Computed values

We ran r²SCAN+SOC on In3AlN2Sb2 [Pmm2] and found that its V/N is 22 Å³ per atom.
When TiSiC2 [P-4m2] (+0.8% uniaxial strain along [100]) is calculated with PET-OMAD-S (machine-learned potential), the V/N is 12 Å³ per atom.
When ZnSnN2 (zinc tin nitride) [#166] is calculated with PET-OMat-S (machine-learned potential), the V/N is 12 Å³ per atom.
We ran HSE03 on Lu2Zr2Ag [I4/mmm] and found that its V/N is 24 Å³ per atom.